With r2SCAN meta-GGA, we obtain for a Zn atom (neighbours O at 1.83, 1.89 and 1.99 Å; nearest metal Zn at 2.82 Å; 2.47 Å from the defect) at an O vacancy (charge +2; the missing O was bonded to 1 Ga and 3 Zn; nearest metals Zn at 2.0 Å, Zn at 2.5 Å, Zn at 2.8 Å, Zn at 2.8 Å and Ga at 3.0 Å) in amorphous multicomponent oxide with In, Ga and Zn cations in a mole ratio of 1:3:6 (remark: such values missed their lab check; a learned potential made the glass; includes a lasting rearrangement of the glass) a ⁶⁷Zn NMR quadrupolar coupling parameter C_Q of 48.8 MHz and an electric field gradient asymmetry parameter of 0.69.
With LAK on r2SCAN geometries, we obtain for a Zn atom (bonded to 4 O; 3.23 Å from the defect) at an O vacancy with one H 2.2 Å away (charge -1; as H on metal; the missing O was bonded to 1 Ga and 2 Zn; the metals nearest to the vacant site are Zn at 1.6 Å, Ga at 1.7 Å, Zn at 1.7 Å, Zn at 2.7 Å and Zn at 3.3 Å) in amorphous InGaZnO4 (remark: such values missed their lab check; a learned potential made the glass; it may ionize in a larger cell; metals trap two of the electrons, and in HSE06 such forms are almost never as stable as charge +1; the sign means little, as η is near 1) a ⁶⁷Zn NMR quadrupolar coupling parameter C_Q of -29.9 MHz.
With LAK on r2SCAN geometries, we obtain for a Zn atom (bonded to 4 O; 3.86 Å from the defect) at an O vacancy holding one H (charge -1; as H on metal; the missing O was bonded to 2 Ga and 1 Zn; nearest metals Zn at 1.8 Å, Ga at 1.9 Å, Ga at 2.1 Å, Zn at 2.7 Å and Ga at 3.4 Å) in amorphous gallium zinc oxide with an atomic Ga:Zn ratio of 1:2 (remark: such values missed their lab check; a learned potential made the glass; metals trap two of the electrons, and in HSE06 such forms are almost never as stable as charge +1) a ⁶⁷Zn NMR quadrupolar coupling parameter C_Q of 18.5 MHz.
Calculations on a Zn atom (bonded to 4 O at 1.94 to 2.07 Å) (the higher in coupling of 2 such) in amorphous Ga-Zn oxide (Ga:Zn = 1:5) (defect-free, quenched sample 4) with r2SCAN meta-GGA (remark: such values missed their lab check; a learned potential made the glass) yield a ⁶⁷Zn NMR quadrupolar coupling parameter C_Q of 23.5 MHz and an electric field gradient asymmetry parameter of 0.22.
With HSE06 on r2SCAN geometries, we obtain for a Zn atom (with a share of the trapped electrons; neighbours O at 2.00, 2.09 and 2.14 Å; nearest metal Zn at 2.47 Å; 1.85 Å from the defect) at an O vacancy holding one H (charge -1; as H on metal; the missing O was bonded to 1 In and 3 Zn; nearest metals Zn at 1.5 Å, Zn at 1.9 Å, In at 2.2 Å, Zn at 2.7 Å and Zn at 2.9 Å) in amorphous indium zinc oxide with an atomic In:Zn ratio of 1:3 (remark: such values missed their lab check; a learned potential made the glass; it may ionize in a larger cell; metals trap two of the electrons, and in HSE06 such forms are almost never as stable as charge +1) a ⁶⁷Zn NMR quadrupolar coupling parameter C_Q of 42.8 MHz and an electric field gradient asymmetry parameter of 0.21.
Calculations on a Zn atom (bonded to 4 O; 2.60 Å from the defect) at interstitial H (charge +1; as a hydroxyl; nearest metals Zn at 2.3 Å, Zn at 2.4 Å, Zn at 2.5 Å, Zn at 2.6 Å and Zn at 3.1 Å) in amorphous indium zinc oxide with an atomic In:Zn ratio of 1:5 with HSE06 on r2SCAN geometries (remark: such values missed their lab check; a learned potential made the glass; the sign means little, as η is near 1) yield a ⁶⁷Zn NMR quadrupolar coupling parameter C_Q of 13.0 MHz.
With r2SCAN meta-GGA, we obtain for a Zn atom (bonded to 4 O; 3.35 Å from the defect) at an O vacancy (charge +2; the missing O was bonded to 1 In and 3 Zn; nearest metals Zn at 2.0 Å, Zn at 2.1 Å, Zn at 2.5 Å, In at 2.8 Å and In at 2.9 Å) in amorphous indium zinc oxide with an atomic In:Zn ratio of 1:2 (remark: such values missed their lab check; a learned potential made the glass; includes a lasting rearrangement of the glass) a ⁶⁷Zn NMR quadrupolar coupling parameter C_Q of 12.8 MHz and an electric field gradient asymmetry parameter of 0.77.
Calculations on a Zn atom (bonded to 4 O; 3.50 Å from the defect) at interstitial H (charge -1; as H on metal; nearest metals Zn at 1.7 Å, Zn at 1.7 Å, In at 3.2 Å, In at 3.2 Å and Zn at 3.5 Å) in amorphous In-Ga-Zn oxide (In:Ga:Zn = 2:1:2) with LAK on r2SCAN geometries (remark: such values missed their lab check; a learned potential made the glass; usually not the lowest form at this charge) yield a ⁶⁷Zn NMR quadrupolar coupling parameter C_Q of 21.5 MHz.
With LAK on r2SCAN geometries, we obtain for a Zn atom (bonded to 4 O; 2.74 Å from the defect) at interstitial H (charge -1; as a hydroxyl; nearest metals Zn at 2.3 Å, In at 2.5 Å, Zn at 2.5 Å, Zn at 2.7 Å and In at 3.0 Å) in amorphous indium zinc oxide with an atomic In:Zn ratio of 1:1 (remark: such values missed their lab check; a learned potential made the glass; it may ionize in a larger cell; metals trap two of the electrons, and in HSE06 such forms are almost never as stable as charge +1; includes a lasting rearrangement of the glass) a ⁶⁷Zn NMR quadrupolar coupling parameter C_Q of 29.2 MHz.
Calculations on a Zn atom (bonded to 5 O; 3.31 Å from the defect) at an O vacancy holding one H (charge -1; as H on metal; the missing O was bonded to 2 In and 1 Ga; nearest metals In at 1.9 Å, Ga at 1.9 Å, In at 2.4 Å, Zn at 2.6 Å and Zn at 3.3 Å) in amorphous In-Ga-Zn oxide (In:Ga:Zn = 2:1:3) with HSE06 on r2SCAN geometries (remark: such values missed their lab check; a learned potential made the glass; it may ionize in a larger cell; metals trap two of the electrons, and in HSE06 such forms are almost never as stable as charge +1; the sign means little, as η is near 1) yield a ⁶⁷Zn NMR quadrupolar coupling parameter C_Q of -23.9 MHz.
With HSE06 on r2SCAN geometries, we obtain for a Zn atom (bonded to 4 O at 1.93 to 2.00 Å) in amorphous multicomponent oxide with In, Ga and Zn cations in a mole ratio of 1:1:4 (sample 5, generated by quenching, no defect introduced) (remark: such values missed their lab check; a learned potential made the glass; the sign means little, as η is near 1) a ⁶⁷Zn NMR quadrupolar coupling parameter C_Q of 16.7 MHz.
Calculations on a Zn atom (bonded to 4 O; to 5 O without the defect; 2.32 Å from the defect) at an O vacancy (charge +2; the missing O was bonded to 2 Ga and 1 Zn; nearest metals Ga at 1.8 Å, Zn at 2.3 Å, Ga at 2.4 Å, Ga at 3.1 Å and Ga at 3.1 Å) in amorphous gallium zinc oxide with an atomic Ga:Zn ratio of 2:1 with HSE06 on r2SCAN geometries (remark: such values missed their lab check; a learned potential made the glass) yield a ⁶⁷Zn NMR quadrupolar coupling parameter C_Q of 19.1 MHz.
With HSE06 on r2SCAN geometries, we obtain for a Zn atom (bonded to 4 O; 2.50 Å from the defect) at interstitial H (charge +1; as a hydroxyl; nearest metals Zn at 2.4 Å, In at 2.5 Å, Zn at 2.5 Å, Ga at 2.6 Å and Zn at 2.7 Å) in amorphous multicomponent oxide with In, Ga and Zn cations in a mole ratio of 3:2:1 (remark: such values missed their lab check; a learned potential made the glass) a ⁶⁷Zn NMR quadrupolar coupling parameter C_Q of 30.5 MHz.
With LAK on r2SCAN geometries, we obtain for a Zn atom (bonded to 4 O; 3.50 Å from the defect) at interstitial H (charge -1; as a hydroxyl; nearest metals Ga at 2.3 Å, Zn at 2.4 Å, In at 3.0 Å, Ga at 3.1 Å and In at 3.1 Å) in amorphous multicomponent oxide with In, Ga and Zn cations in a mole ratio of 1:1:2 (remark: such values missed their lab check; a learned potential made the glass; it may ionize in a larger cell; metals trap two of the electrons, and in HSE06 such forms are almost never as stable as charge +1) a ⁶⁷Zn NMR quadrupolar coupling parameter C_Q of -14.5 MHz.
Calculations on a Zn atom (bonded to 4 O; 2.58 Å from the defect) at interstitial H (charge +1; as a hydroxyl; nearest metals Ga at 2.4 Å, Zn at 2.6 Å, Ga at 3.2 Å, Zn at 3.4 Å and Zn at 3.6 Å) in amorphous Ga-Zn oxide (Ga:Zn = 1:1) with HSE06 on r2SCAN geometries (remark: such values missed their lab check; a learned potential made the glass; includes a lasting rearrangement of the glass) yield a ⁶⁷Zn NMR quadrupolar coupling parameter C_Q of -13.4 MHz.